[r²SCAN+rVV10] Cl/NH-terminated β-Si3N4(0001) (6.0 Cl/nm², 6.0 NH/nm²), etch step Cl2(g) → Cl (near the surface, with no covalent bond to it) + Cl (on the site's own Si), with the surface's Si-Cl parted, which frees Cl, where Cl isn't free, but shares its unpaired electron with Cl, 2.6 Å away (the first reaction of Cl2 near the Si-N back bond (to *N) of (*N)2(*NH)SiCl), 1.50 nm² cell: zero-point energy correction to the pre-reaction adsorption energy = 0.01 eV, difference in zero-point vibrational energy between the product and the separated reactants = -0.01 eV